At the transition-state theory on r2SCAN+rVV10 level, the reaction SiH3CH3(g) → SiH2CH3* + H* (dissociative adsorption) at the two atoms of one dimer (bare Si and bare Si) on clean 2×1 reconstruction of Si(001), using a four-dimer slab cell (1.18 nm² cell) (remark: this method missed its lab check on barriers) shows a base-10 logarithm of the per-site rate (s⁻¹, per free site) of barrier crossing from the gas at 1 Torr and 400 °C of 3.7, a base-10 logarithm of the per-site rate (s⁻¹, per free site) of barrier crossing from the gas at 1 Torr and 600 °C of 3.3, a base-10 logarithm of the per-site rate (s⁻¹, per free site) of barrier crossing from the gas at 1 Torr and 800 °C of 3.1, a base-10 logarithm of the per-site rate (s⁻¹, per free site) of barrier crossing from the gas at 1 Torr and 1000 °C of 3.0, a log10(k/s⁻¹) from the adsorbed state at 400 °C of 10.1 and a log10(k/s⁻¹) from the adsorbed state at 600 °C of 10.6.
According to transition-state theory on RPBE//r2SCAN+rVV10, the etch step (*N)SiF3 + HF(g) → *NH + SiF4(g) (HF breaking the last Si-N back bond; once the site has reacted with 2 HF) on amorphous Si3N4 with F and NH surface densities of 4.3 and 4.3 nm⁻², respectively (at the Si that starts bonded to F at 1.57, F at 1.58, F at 1.58 and N at 1.67 Å, whose 1.67 Å bond breaks, 1.16 nm² cell) (remark: r2SCAN+rVV10 missed its lab check on barriers; its edge-sharing tetrahedra may be unusually reactive; one patch of a glass that a learned potential made; one site of one small amorphous model; the surface is metastable, as it has a lower form) has a log10 reaction rate (s⁻¹ per free site, from gas, 1 Torr, 25 °C) of -14.4, a log10 reaction rate (s⁻¹ per free site, from gas, 1 Torr, 250 °C) of -7.3 and a log10 reaction rate (s⁻¹ per free site, from gas, 1 Torr, 600 °C) of -3.5.